Calculated properties

CoAg (R-3m, No. 166)
functional: DFT (PBE)
density of states within about 0.2 eV of the Fermi level: 1.004 states/eV per atom
mean Fermi velocity: 3.512 10⁵ m/s
spin polarisation near the Fermi level: -70.85 %
largest spin moment on one atom: 1.835 μB

TiS (P63/mmc), +1.5% uniaxial strain along [11-20]
functional: vdW-DF-C09
density of states within about 0.2 eV of the Fermi level: 0.558 states/eV per atom
energy relative to the unstrained cell: 1.545 meV/atom
uniaxial stress, positive in tension: 2.317 GPa

Si5Ge3Sn2 (R3m), +0.75% biaxial strain in the (0001) plane
functional: DFT (PBE)
density of states within about 0.2 eV of the Fermi level: 0.053 states/eV per atom
energy relative to the unstrained cell: 1.134 meV/atom
mean in-plane stress, positive in tension: 1.082 GPa

Co2InBi (P2_1, No. 4), at 4 GPa
functional: r²SCAN+rVV10
remark: doubtful
density of states within about 0.2 eV of the Fermi level: 0.620 states/eV per atom

InBSb2 (P3m1, No. 156), at 1.5 GPa
functional: r²SCAN+SOC
density of states within about 0.2 eV of the Fermi level: 0.200 states/eV per atom
mean Fermi velocity: 4.491 10⁵ m/s

TaTiC2 (R-3m), -1.2% uniaxial strain along [1-100]
functional: DFT (PBE)
density of states within about 0.2 eV of the Fermi level: 0.302 states/eV per atom
mean Fermi velocity: 6.642 10⁵ m/s
energy relative to the unstrained cell: 2.416 meV/atom
uniaxial stress, positive in tension: -6.050 GPa

AgAlTe2 (silver aluminum telluride) (R3m, No. 160)
functional: rev-vdW-DF2
density of states within about 0.2 eV of the Fermi level: 0.418 states/eV per atom
mean Fermi velocity: 6.122 10⁵ m/s

NbSnS2Se2 (P3m1, No. 156), (0001)-plane biaxial strain: +1.6%
functional: DFT-LDA
density of states within about 0.2 eV of the Fermi level: 0.460 states/eV per atom

Mo2Fe (Fmmm, No. 69)
functional: vdW-DF-C09
density of states within about 0.2 eV of the Fermi level: 0.696 states/eV per atom
mean Fermi velocity: 5.236 10⁵ m/s
spin polarisation near the Fermi level: 3.55 %
largest spin moment on one atom: 2.198 μB

face-centered cubic iridium, at 10 GPa
functional: DFT (r2SCAN)
density of states within about 0.2 eV of the Fermi level: 0.866 states/eV per atom
mean Fermi velocity: 8.261 10⁵ m/s
melting point: 2812 K
observed: Ir (fcc, Fm-3m) at ambient pressure: melting point = 2454 °C, or 2727 K

CoCuSi2 (Pmn2_1, No. 31), (100)-plane biaxial strain: -2.25%
functional: DFT (PBE)
density of states within about 0.2 eV of the Fermi level: 0.344 states/eV per atom
energy relative to the unstrained cell: 6.512 meV/atom

Cd2SSe (Amm2, No. 38)
functional: rev-vdW-DF2
remark: doubtful
density of states within about 0.2 eV of the Fermi level: 0.055 states/eV per atom

K5NCl2 (P4/mmm, No. 123)
functional: DFT (PBE)
remark: doubtful
density of states within about 0.2 eV of the Fermi level: 0.223 states/eV per atom

PbCdSnTe4 (R3m)
functional: rev-vdW-DF2
density of states within about 0.2 eV of the Fermi level: 0.610 states/eV per atom

simple cubic antimony
functional: DFT (PBEsol)
remark: doubtful
density of states within about 0.2 eV of the Fermi level: 0.478 states/eV per atom

WMoN2 (P3m1), +1.5% biaxial strain in the (11-20) plane
functional: TPSS
density of states within about 0.2 eV of the Fermi level: 0.695 states/eV per atom

TiHI (P6_3/mmc, No. 194)
functional: DFT (PBEsol)
density of states within about 0.2 eV of the Fermi level: 0.881 states/eV per atom
spin polarisation near the Fermi level: 99.29 %
largest spin moment on one atom: 1.682 μB

FeCoPdNi (Pmmm, No. 47), [001], [100] shear strain component = +1.2%
functional: DFT (PBE)
density of states within about 0.2 eV of the Fermi level: 0.669 states/eV per atom
spin polarisation near the Fermi level: -58.29 %
largest spin moment on one atom: 2.897 μB
energy relative to the unstrained cell: 0.724 meV/atom
shear stress: 1.454 GPa

Nb2Se3Te (P3m1, No. 156), (0001) biaxial strain, ε_∥ = +2%, ε_⊥ = 0
functional: PBE+D3(BJ)
density of states within about 0.2 eV of the Fermi level: 0.950 states/eV per atom
energy relative to the unstrained cell: 8.965 meV/atom
mean in-plane stress, positive in tension: 3.324 GPa

Co3Pd (P-6m2)
functional: DFT (r2SCAN)
density of states within about 0.2 eV of the Fermi level: 0.794 states/eV per atom
mean Fermi velocity: 3.570 10⁵ m/s
spin polarisation near the Fermi level: -66.02 %
largest spin moment on one atom: 1.953 μB

Hg2BiCl (R3m, No. 160), at 1 GPa
functional: PBE+D4
density of states within about 0.2 eV of the Fermi level: 0.355 states/eV per atom

PdCd3 (Pm-3m, No. 221)
functional: DFT (PBE)
density of states within about 0.2 eV of the Fermi level: 0.319 states/eV per atom
mean Fermi velocity: 11.92 10⁵ m/s
shear modulus (Hill average): 23.72 GPa
Young's modulus (Hill average): 64.97 GPa
elastic constant C11: 98.41 GPa
elastic constant C12: 75.13 GPa

PdPtSn2 (Pmn2_1, No. 31)
functional: SCAN
density of states within about 0.2 eV of the Fermi level: 0.230 states/eV per atom

Cu3Ni (Pm-3m, No. 221)
functional: DFT-LDA
density of states within about 0.2 eV of the Fermi level: 0.554 states/eV per atom
mean Fermi velocity: 4.629 10⁵ m/s

Cu6GaBi (P-6m2, No. 187), (0001)-plane biaxial strain: +0.5%
functional: DFT (PBE)
density of states within about 0.2 eV of the Fermi level: 0.306 states/eV per atom
mean in-plane stress, positive in tension: 0.469 GPa

SnPtSe4 (P-3m1, No. 164)
functional: PBE+D3(BJ)
remark: doubtful: the average over energy may be far from the value at the Fermi level itself, and can even change the other way
density of states within about 0.2 eV of the Fermi level: 0.177 states/eV per atom

CuAl3 (P-6m2, No. 187)
functional: DFT (PBEsol)
density of states within about 0.2 eV of the Fermi level: 0.340 states/eV per atom

PdCr2RuP4 (P-3m1, No. 164)
functional: DFT (PBE)
density of states within about 0.2 eV of the Fermi level: 0.569 states/eV per atom

Cu3Au-type MnNi3
functional: DFT (PBE)
density of states within about 0.2 eV of the Fermi level: 1.005 states/eV per atom
mean Fermi velocity: 2.653 10⁵ m/s
spin polarisation near the Fermi level: 2.15 %
largest spin moment on one atom: 3.267 μB
observed: ordered moment = 3.18 μB (Cu3Au type, ordered, for Mn, 298 K, neutron diffraction)

PdNiCo2Sn4 (P-3m1)
functional: vdW-DF-C09
density of states within about 0.2 eV of the Fermi level: 0.627 states/eV per atom

FePd3 (Pmmm, No. 47)
functional: SCAN
density of states within about 0.2 eV of the Fermi level: 0.593 states/eV per atom
mean Fermi velocity: 4.726 10⁵ m/s
spin polarisation near the Fermi level: -54.05 %
largest spin moment on one atom: 3.381 μB
observed: FePd3 (Cu3Au type, Pm-3m): ordered moment = 2.7 μB (for Fe)

ZrNbRe2 (C2/m, No. 12)
functional: DFT (PBEsol)
density of states within about 0.2 eV of the Fermi level: 0.555 states/eV per atom
mean Fermi velocity: 6.133 10⁵ m/s